Formula, Space group, System, Theory, Result
Cu2Co2Al7, C2/m, -, PET-OMat-S (machine-learned potential), volume 13.7 Å³ per atom
ScTaO4, P2/m, "ultrathin sheet, 1 monolayer", rVV10, electron affinity 4.68 eV
Mg3Y4Co2, P2/m, -, r2SCAN, volume 23.9 Å³ per atom
Zn2Ge3O8, -, "slab cut parallel to the (100) plane, ca. 10 Å thick, in the ordered crystal's own setting, outermost Zn sites occupied by Cu", PBEsol, calculated band-gap energy 0.00 eV